* ThGe₂ (thorium digermanide) (No. 141), (110) surface plane, film thickness 4.3 Å: r2SCAN surface energy 0.98 J/m²
* Fe3Ni (Cmmm), (010) surface, 5.8 Å film: PBEsol surface energy 2.63 J/m²
* MgCdSTe (112̄0) surface (No. 156), film thickness 8.6 Å: PBEsol+D3(BJ) (remark: doubtful: it includes the strain energy of another functional's geometry) surface energy 0.53 J/m²
* hexagonal cadmium monosulfide (112̄0) surface, film thickness 8.3 Å: PBEsol surface energy 0.39 J/m²
* CsCl-type RhIn (110) surface, film thickness 13.5 Å: PBEsol surface energy 1.23 J/m²
* BaCd₂Sb₂ (112̄0) surface (No. 164), film thickness 7.3 Å: MACE-MPA-0 (machine-learned potential) surface energy 0.44 J/m²
* MgSiO₃ (magnesium metasilicate) (No. 12), (100) surface plane, film thickness 5.2 Å: rigid-ion Morse (force field) surface energy 1.17 J/m²
* alpha′-Ag₃In (111) surface (No. 221), film thickness 14.7 Å: PW91 (remark: doubtful: it includes the strain energy of another functional's geometry) surface energy 0.57 J/m²